Computed values

Task: estimate the r2SCAN meta-GGA result for vanadium aluminium carbide (P63/mmc, no. 194) (Mn+1AXn (MAX) phase, pulled along [10-10], remaining stress components fully relaxed).
Answer: transverse strain (perpendicular to the load and to [-12-10], at 1% tensile strain) -0.3 %, transverse strain (perpendicular to the load and to [-12-10], at 2.5% tensile strain) -0.7 %, transverse strain (perpendicular to the load and to [-12-10], at 5% tensile strain) -1.3 %, transverse strain (perpendicular to the load and to [-12-10], at 7.5% tensile strain) -2.0 %, transverse strain (perpendicular to the load and to [-12-10], at 10% tensile strain) -2.8 % and transverse strain (perpendicular to the load and to [-12-10], at 12.5% tensile strain) -3.7 %

Q: What does RPBE give for Cl substituted for Si at the Σ3 (112)[1-10] STGB in cubic fluorite-type CoSi2 (solute coverage of one atom per 1.04 nm²) (remark: not checked against measurements)?
A: The segregation energy from a substitutional site in bulk CoSi2 (negative if bound) (most stable site) is -0.99 eV.

Q: What does PBEsol on r²SCAN geometries give for interstitial iron diffusion in Ti2AlN (P63/mmc, no. 194)?
A: The magnetic moment of Fe (in the lowest state) is 0.69 μB.

Task: estimate the HSE06 hybrid DFT result for Fe on In's site in zinc-blende InP (F-43m) (charge -1, spin 2, about D2d symmetry, nucleus: P with 4 In at 2.56 to 2.57 Å, 6.42 Å from the atom with the most spin, mean of 8 alike) (remark: the isotropic part lacks core polarization).
Answer: isotropic ³¹P hyperfine coupling a 3.71 MHz and axial ³¹P hyperfine coupling b (A∥ = a + 2b) 0.49 MHz

Q: What does HSE06 on r²SCAN geometries give for a Zn atom (bonded to 4 O; 3.78 Å from the defect) at an O vacancy holding one H (charge -1; as H on metal; the missing O was bonded to 1 In and 3 Zn; nearest metals Zn at 1.7 Å, Zn at 1.9 Å, In at 2.1 Å, Zn at 2.6 Å and Zn at 2.9 Å) in amorphous ternary oxide containing indium and zinc in a mole ratio of 1 to 5 (remark: such values missed their lab check; a learned potential made the glass; it may ionize in a larger cell; metals trap two of the electrons, and in HSE06 such forms are almost never as stable as charge +1)?
A: The quadrupole coupling C_Q of ⁶⁷Zn is 12.1 MHz.

Q: What does LC-ωPBE-D3(BJ)/SMD//B3LYP-D4 give for the aqueous cleavage of the Ge-Ge bond of GeH2(GeH3)-GeH3 (a cluster model of germanium) by HF2⁻ (6 further explicit waters, etchant at 1 mol/L, direct path with no adduct) (remark: this method missed its lab check; the change with temperature is unreliable; rough, as its top isn't a saddle; ωB97M-V's barriers for Ge and SiGe are far above those from measured etch rates)?
A: The log10 of the Eyring rate per bond in s⁻¹ (80 °C, 1 mol/L of etchant) is -13.2.

Q: What does HSE06 on r²SCAN geometries give for an O atom (bonded to 2 In and 2 Zn at 1.90 to 2.31 Å) in amorphous ternary oxide containing indium and zinc in a mole ratio of 1 to 1 (pristine structure from quench run 5) (remark: such values missed their lab check; a learned potential made the glass)?
A: The quadrupole coupling C_Q of ¹⁷O is 1.68 MHz.

Q: What does HSE06-D3(BJ)//r²SCAN+rVV10 with a ωB97M-V cluster correction give for the etch step (*Ge)2GeF2 + HCl(g) → (*Ge)GeClF2 + *GeH (HCl breaking the Ge-Ge back bond; once the site has reacted with 1 HF) on (111) surface of germanium with every outermost atom terminated by a single hydrogen atom (1.25 nm² surface cell) (remark: r2SCAN+rVV10 missed its lab check on barriers)?
A: The activation barrier (from the adsorbed state) is 2.04 eV, the transition-state energy (relative to the separated reactants) is 1.75 eV and the reverse barrier is 1.98 eV.

Q: What does RPBE//rev-vdW-DF2 give for the surface reaction CHC(ads) + O(ads) → C2(ads) + OH(ads) on Ir(100) (remark: not checked against measurements)?
A: The reaction energy (each species adsorbed separately) is 0.73 eV.

Task: estimate the PBEsol on HSE06 geometries result for Ga on Zr's site next to N on O's site in monoclinic ZrO2 (P21/c) (charge -1, spin 1/2, on the O site with 3 Zr at a mean 2.09 Å, about C1 symmetry, nucleus: Zr with 6 O at 2.04 to 2.27 Å and 1 N at 2.20 Å, 2.2 Å from the atom with the most spin) (remark: this charge is never the stable one).
Answer: quadrupole coupling eQVzz/h of ⁹¹Zr -21.0 MHz and net spin on the atom (in its Voronoi cell) 0.001 electrons

Q: What does r2SCAN meta-GGA give for the carbon-tungsten pair (CO–WHf) in monoclinic hafnium(IV) oxide (0 charge state, on the oxygen site with 3 hafnium neighbors between 2.04 and 2.14 Å) (remark: such values missed their lab check, which had only other elements; the frozen core may make Hf's shifts 10 to 20% too large)?
A: The initial-state Hf 4f binding-energy shift from the perfect crystal (one atom 2.7 Å from the defect's centre) is -0.02 eV, the initial-state Hf 4f binding-energy shift from the perfect crystal (one atom 3.0 Å from the defect's centre) is -0.24 eV and the initial-state Hf 4f binding-energy shift from the perfect crystal (one atom 3.3 Å from the defect's centre) is 0.12 eV.

Task: estimate the ωB97M-V//ωB97X-D3(BJ) result for gaseous TaCl2(OH) (name: dichloro(hydroxo)tantalum) (remark: not checked against measurements; a ground state's spin is unsure; spin-contaminated).
Answer: adiabatic electron affinity (the anion is rearranged) 0.88 eV

Task: estimate the PBEsol on rescaled r²SCAN geometries result for a freestanding 0.4-nm-thick (11-20)-oriented thin film of Ni2Al3 (P-3m1, no. 164) (thickness of 2 atomic planes) (remark: not checked against measurements).
Answer: excess energy over the bulk crystal (0 K) 0.792 eV/atom and excess energy per nominal surface area (0 K) 1.88 J/m²

Q: What does harmonic transition-state theory on rev-vdW-DF2 give for the reaction Mo(CH2CHCHCH2)3* → Mo(CH2CHCHCH2)2(CH2CHCHCH)* + H* on Mo(110) precovered with 11.4 H per nm² (1.75 nm² cell) (remark: this method missed its lab check on clean surfaces' barriers; the barrier may be far too high, as the path may not begin at the reactant's lowest pose; may be too fast, as any rise to the separated fragments isn't counted)?
A: The log10 of the forward rate constant in s⁻¹ (200 °C) is 3.1, the log10 of the forward rate constant in s⁻¹ (300 °C) is 4.8, the log10 of the forward rate constant in s⁻¹ (400 °C) is 6.1 and the log10 of the reaction probability per collision from the gas (300 °C, if the layer doesn't block it) is 0.0.

Q: What does r2SCAN meta-GGA give for the carbon-vacancy pair (C_{i}–V_{Hf}) in HfAl (Cmcm, no. 63) (remark: only metastable, as the same atoms are lower as a pair)?
A: The relaxation volume (192-site supercell) is -0.4 Å³, the distance from the defect atom to the nearest Al atom is 2.03 Å and the distance from the C defect atom to the center of the vacant site is 2.26 Å.

Task: estimate the rev-vdW-DF2 result for Si on Se's site in free-standing monolayer 1T-ZrSe2 (remark: a further charge may be stable).
Answer: most stable charge with Fermi level in mid gap 1 e